Calculated properties

| formula | space group | case | method | result |
|---|---|---|---|---|
| AlOCl | Pca21 | sheet, 2 layers | rVV10 | cleavage energy 0.22 J m-2 |
| MgZr2As2 | P4/mbm | - | PET-OMAD-S (machine-learned potential) | G_H 68.53 GPa; polycrystalline Young's modulus (Hill) 168.5 GPa; second-order elastic constant C11 160.7 GPa; second-order elastic constant C12 69.22 GPa; second-order elastic constant C13 67.89 GPa; second-order elastic constant C33 210.3 GPa |